Computed values

Compound, Functional, Remark, Log10 of the forward rate constant in s⁻¹ (200 °C), Log10 of the forward rate constant in s⁻¹ (300 °C), Log10 of the forward rate constant in s⁻¹ (400 °C), "Log10 of the backward rate constant in s⁻¹ (300 °C, per site at unit coverages)", Log10 of the reaction probability per collision from the gas (300 °C)
surface reaction cyclo[C(CHCH2)CHCHCHCHCH](ads) → cyclo[C(CHCH)CHCHCHCHCH](ads) + H(ads) on Ru(10-15), harmonic transition-state theory on r2SCAN+rVV10//rev-vdW-DF2, the same calculation in rev-vdW-DF2 missed its lab check on barriers, 8.2, 9.0, 9.5, 6.3, 0.0